{"compound": "S-site W in free-standing 2H-WS2 single layer", "method": "HSE06", "most stable charge with Fermi level in mid gap [e]": 0.00, "highest stable charge [e]": 1, "lowest stable charge [e]": -1}
{"compound": "freestanding 2H-phase WSe2 monolayer with one W atom replaced by Ta under 2% in-plane biaxial tension", "method": "rev-vdW-DF2", "most stable charge with Fermi level in mid gap [e]": -1}
{"compound": "Au on S's site in free-standing monolayer 2H-MoS2", "method": "rev-vdW-DF2", "most stable charge with Fermi level in mid gap [e]": 0.00}
{"compound": "substitutional point defect O_N in an unsupported h-BN monolayer", "method": "HSE06", "most stable charge with Fermi level in mid gap [e]": 1, "highest stable charge [e]": 1, "lowest stable charge [e]": 0.00}